Simulation summary

PBEsol predicts that an antimony dopant on a zinc site (Sb_Zn) in wurtzite zinc(II) oxide (q = +2, spin S = 1/2) has a Sb self-force constant along the softest principal axis of 21.6 eV/Å², an intermediate principal value of the onsite force-constant tensor Φ_ii of the antimony atom of 23.6 eV/Å² and an on-site IFC of Sb (stiffest axis) of 23.6 eV/Å².
HSE06-D3(BJ)//r²SCAN+rVV10 predicts that the reaction O-H* + TiCl4 → O-TiCl3* + HCl (first ligand exchange) on GaAs(110) fully covered by OH on the top Ga sites and H on the top As sites, one per site (lateral cell area of 1.35 nm²) (remark: not checked against measurements) has an E_ads before reaction (negative = bound) of -1.32 eV, a net reaction energy including product desorption, from separated reactants to separated products of -0.86 eV, an E_rxn at the most stable site found (separated products vs. separated reactants) of -0.97 eV, a product-complex energy relative to the separated reactants (products adsorbed, not yet desorbed) of -1.19 eV and an energy of desorption of the gaseous product of 0.33 eV.
LAK on r²SCAN geometries predicts that Ca-substituted InAs (F-43m, 3.12% Ca occupancy on the In site, 5.6×10²⁰ cm⁻³) (periodically arranged neutral impurities, cell dimensions from r2SCAN+rVV10 for the undoped crystal, no spin-orbit interaction) (remark: not checked against measurements) has a ratio of doped to pristine band group velocity at the Fermi level, with supercell folding corrected for of 0.86, a spectral weight retained by the unfolded band at E_F of 90 %, a Ca-projected weight of the band at E_F of 2.1 % and a wavefunction weight of the undoped band on the replaced atom at k_F of 0.8 %.
optB88-vdW on rev-vdW-DF2 geometries gives an ordered monolayer of the thiol C11H25NS (R-SH → RS* + ½ H2, R = 11-aminoundecyl) on unmodified copper (100) (coverage 5.26 molecules nm⁻², 2 per surface cell) (remark: not checked against measurements; noisy by about 0.05 eV) a work function of the bare surface of 4.85 eV.
r²SCAN gives an ordered alloy with Li on 1 of 16 Mo sites in Mo (Im-3m) (neutral Mo15Li cell of symmetry Pm-3m, in tension along [100], other stresses relaxed) an E_strain at tensile strain ε = 13.9% of 224.1 meV/atom, an E_strain at tensile strain ε = 15% of 250.9 meV/atom, an E_strain at tensile strain ε = 16.2% of 280.2 meV/atom and an E_strain at tensile strain ε = 17.5% of 307.9 meV/atom.
HSE06 predicts that a Si atom (bonded to 3 C at 1.88 Å and 1 Si at 2.15 Å; bonded to the added Si; 6.8 Å into the 4H-SiC from the interface) at Si on C's site (charge 0; 6.8 Å into the 4H-SiC from the interface) in a stack of SiO2/4H-SiC(11-20) (remark: one small model of the interface) has an IAO partial charge on Si in the ground state of 0.81 e.
r²SCAN predicts that a platinum dopant on an aluminum site (Pt_Al) in alpha-aluminium oxide (spin state with total moment 0 μB for defect charge +1 and 1 μB for defect charge 0) (remark: such values missed their lab check) has an emission linewidth at 0 K for hole capture by the 0 charge state of 0.74 eV.
PBEsol gives Sn diffusion along the coincidence interface of Cu(111) with N-terminated WC-type TaN(0001) (matched at 4:3 surface cells, rotated by 30°, TaN strained by -0.6% and -0.6%) (remark: the same calculation in r2SCAN missed its lab check; an idealized interface) a relative energy of substitutional Sn, referenced to the most stable Sn state there of 0.00 eV and an energy of the Sn–vacancy complex on Cu sites above the most stable Sn configuration there of 0.10 eV.
PBEsol predicts that the band of the Si-H stretch of SiH bonded to two N and O (one mode per cell) at the reacting site after the step O-SiMe3* + SiH(NMe2)3 → O-SiH(NMe2)2* + SiMe3(NMe2) (earlier: SiMe3(NMe2) binds at O-H and loses NMe2 as HNMe2) on α-cristobalite SiO2(101) slab bearing 4.9 single silanols (≡Si-OH) per square nanometer of surface (A_cell = 1.6 nm²) (remark: not checked against measurements; the product may have lower forms) has an I_IR per cell (E ⊥ surface) of 210 km/mol.
optB88-vdW//rev-vdW-DF2 gives SiH2I2 adsorbed on Co/Si-terminated CoSi(100) precovered with 2.6 acac per nm² (1.56 nm² cell, acac: acetylacetonate) (remark: the same calculation in rev-vdW-DF2 missed its lab check on clean surfaces; it may split as it lands) an adsorbate binding energy (negative = attractive) of -1.28 eV.
r²SCAN on r²SCAN+rVV10 geometries predicts that a Br atom (bonded to Ti of the surface; one of 2 alike) of reacted SiBr4 (split into Br2Si (on Si and Ti) and 2 × Br (on Ti)) on bare, unpassivated (001) surface of the C54 polymorph of TiSi2 (coverage = 0.64/nm2) (remark: the thin slab distorts; the surface is metastable, as it has a lower form; other products may be lower) has a ground-state QTAIM charge of Br of -0.59 e, a Bader charge on Br in the core-hole state, including the charge of the hole of 0.01 e and a gain in QTAIM electron population of the adsorbate due to the core hole (exaggerates the charge transfer) of 0.54.
DD-RSH-CAM gives a tantalum interstitial defect (Ta_i) in rock salt lead(II) selenide (remark: a lower state may be missing; spin-orbit coupling matters here, and is left out; a less sure level; may be too deep; less sure for a partly filled d or f shell; an unsure finite-size correction; this method missed its lab check) an E(5+/4+) - E_VBM of 0.50 eV and an E_CBM - E(5+/4+) of 0.03 eV.
PBEsol gives Al diffusion along the coincidence interface of Ru(0001) with Si-terminated 3C-SiC(111) (surface cell ratio 4:3, misorientation 30°, ε1 = 1.4% and ε2 = 1.4% in SiC) (remark: the same calculation in r2SCAN missed its lab check; an idealized interface; metastable, as the host can rebuild around the defect) an E_m of the Al interstitial/interstitialcy along [2-1-10] of 1.06 eV and an E_m of the Al interstitial/interstitialcy along [01-10] of 1.06 eV.
rev-vdW-DF2//r²SCAN+rVV10 predicts that the reaction Pd* + 2 Cl* + 2 HBr(g) → Pd vacancy + PdBr2(g) + 2 HCl(g) at a top Pd atom (originally bonded to 4 Cl) on α-phase PdCl2(110) (A = 1.55 nm² per surface cell) (remark: r2SCAN+rVV10 missed its lab check on which materials etch; another spin state is close in energy) has an overall reaction energy, normalised to the number of atoms removed of 4.03 eV.
r²SCAN+rVV10 predicts that a shorted capacitor of wurtzite Ga0.67Sc0.33N (0001) between Ta(110) electrodes (8 cation planes thick, ordered alloy with zigzag chains of the rarer cation, bcc Ta strained to fit the film, single domain) (remark: not checked against measurements) has a mean cation–anion relative polar displacement along the plane normal in the bulk of 0.58 Å.
transition-state theory with Eckart tunneling on CCSD(T)//ωB97X-D3(BJ) gives the reaction of RuO(NH2)F3 with NH3 to form RuO(NH2)2F2 and HF in the gas phase (remark: the same calculation in ωB97M-V missed its lab check on rates; overstated, as the saddle lies below the reactants; its basis overbinds saddles with such heavy atoms, so the barrier is probably too low) a log₁₀[k_∞(100 °C)/(cm³ molec⁻¹ s⁻¹)] of -10.5, a log₁₀[k_∞(200 °C)/(cm³ molec⁻¹ s⁻¹)] of -11.2, a log₁₀[k_∞(300 °C)/(cm³ molec⁻¹ s⁻¹)] of -11.7 and a log₁₀[k_∞(400 °C)/(cm³ molec⁻¹ s⁻¹)] of -12.0.